| Formula | Symmetry | Functional | Atomic volume [Å³ per atom] |
|---|---|---|---|
| Hf2ZrNb6Mo3 | Cmmm | PBEsol | 17.8 |